Simulation summary

diamond cubic Si (#227), Fe_i, charge +1, spin 3/2, about C3v symmetry, nucleus: Si with 4 Si at 2.35 to 2.36 Å, 4.53 Å from the atom with the most spin, mean of 3 alike by PBEsol on HSE06 geometries (remark: the isotropic part lacks core polarization) => ²⁹Si isotropic hf coupling (Axx + Ayy + Azz)/3 -1.84 MHz, silicon-29 dipolar hyperfine coupling constant (A∥ − A_iso)/2 -0.36 MHz